Calculated properties

DFT-PBEsol gives a (100) slab of monoclinic ScMo5 (space group No. 12) (film thickness 19.1 Å) a surface energy of 3.34 J/m2.

r2SCAN+rVV10 gives a neutral silver-on-rhodium antisite (AgRh) (site 2 of 3) in tetragonal Sr2Rh4AgSn3 (space group No. 115) (30-atom supercell) a density of states within about 0.4 eV of the Fermi level of 0.477 states/eV per atom.

SevenNet-0 (machine-learned potential) predicts that hexagonal V2CrB6 (space group No. 191) has an elastic constant C44 of 29.24 GPa, a Poisson's ratio (Hill average) of 0.404, a longitudinal speed of sound in a polycrystal of 8.388 km/s, a transverse speed of sound in a polycrystal of 3.364 km/s and an elastic Debye temperature of 574.1 K.

DFT-HSE06 predicts that Sc substituting for Hf (site 2 of 3) in Hf3Ta2NbC6 (space group P3m1) (1 in 9) has a density of states within about 0.4 eV of the Fermi level of 0.200 states/eV per atom.